Simulation summary

Compound; Symmetry; Case; Theory; Remark; Seebeck coefficient S at T = 900 K and doping concentration 1e+18 cm⁻³ [μV K⁻¹]; Seebeck coefficient S at T = 900 K and doping concentration 1e+19 cm⁻³ [μV K⁻¹]; Seebeck coefficient S at T = 900 K and doping concentration 1e+20 cm⁻³ [μV K⁻¹]; Seebeck coefficient S at T = 900 K and doping concentration 1e+21 cm⁻³ [μV K⁻¹]
monoclinic K6Si2O7; P2_1/c; valence-band holes; HSE06 + SOC; The holes are so heavy that they may hop rather than move in bands, which the calculation assumes; 822; 624; 425; 224
trigonal BiPdSbO6; P312; electron carriers; HSE06 + SOC; -; -553; -357; -178; -89